Q: What does r2SCAN give for Cd2Pb2BiAs3 (C2, No. 5) (with the lattice vectors of Cd2Sn2BiAs3) (remark: without LO-TO splitting)?
A: The top zone-centre optical mode is 209 cm^-1.